Computed values

| Compound | Case | Functional | Remark | Result |
|---|---|---|---|---|
| aq. reaction producing GeH₄ + GeH₂(NH₂)(GeH₃) from NH₃ + GeH₂(GeH₃)₂ | in pure water, 1 M undissociated molecules, continuum solvation only | DLPNO-CCSD(T)/CBS//B3LYP-D4 plus ωB97M-V/SMD solvation | checked against only a few measurements | ΔG of reaction (25 °C) 40.4 kJ/mol |
| reaction Si(NH₂)₃(NHSiH₃) + H₂SO₄ → SiH₃(NH₂) + Si(NH₂)₃(OS(O)₂(OH)) in water | in pure water, 1 M undissociated molecules, continuum solvation only | r²SCAN-D4/SMD//B3LYP-D4 | checked against only a few measurements | ΔG of reaction (25 °C) -121.5 kJ/mol |
| the aqueous reaction HBr + Ti(OH)3(OTi(OH)3) → TiBr(OH)3 + Ti(OH)4 | undissociated molecules at 1 mol/L in pure water, no explicit solvent | r²SCAN-D4/SMD//B3LYP-D4 | checked against only a few measurements | ΔG of reaction (25 °C) -24.5 kJ/mol |
| aqueous process yielding SiF(OH)(OSiH₃)(OP(O)(OH)₂) + SiH₃(OH) from H₃PO₄ + SiF(OH)(OSiH₃)₂ | in pure water, 1 M undissociated molecules, continuum solvation only | ωB97M-V/SMD//B3LYP-D4 | checked against only a few measurements | ΔG of reaction (25 °C) 14.8 kJ/mol; electronic reaction energy ΔE 8.7 kJ/mol |
| reaction H₃PO₄ + Si(OH)₃(OSiH₃) → H₂O + Si(OH)₂(OSiH₃)(OP(O)(OH)₂) in water | in pure water, 1 M undissociated molecules, continuum solvation only | ωB97M-V/C-PCM//B3LYP-D4 | checked against only a few measurements | ΔG of reaction (25 °C) 10.6 kJ/mol |
| aqueous reaction H3PO4 + H12N4O2Si4 (SMILES O[Si]1(O)N[SiH2]N[SiH2]N[SiH2]N1) → Si(OH)2(OP(O)(OH)2)(NHSiH2NHSiH2NHSiH2NH2) | in pure water, 1 M undissociated molecules, continuum solvation only | DLPNO-CCSD(T)/CBS//B3LYP-D4 plus ωB97M-V/SMD solvation | checked against only a few measurements | ΔG of reaction (25 °C) -53.3 kJ/mol |
| aq. reaction producing SiH₂(OH)₂ + SiH(OH)₃ from H₂O + Si(OH)₃(SiH₂OH) | in pure water, 1 M undissociated molecules, continuum solvation only | LC-ωPBE-D3(BJ)/SMD//B3LYP-D4 | checked against only a few measurements | ΔG of reaction (25 °C) -119.8 kJ/mol |
| aq. reaction forming SiF₂(OH)₂ plus SiF(OH)₃ from HF plus Si(OH)₃(OSiF₂(OH)) | in pure water, 1 M undissociated molecules, continuum solvation only | LC-ωPBE-D3(BJ)/SMD//B3LYP-D4 | checked against only a few measurements; the continuum hydrates HF too weakly | ΔG of reaction (25 °C) -33.9 kJ/mol |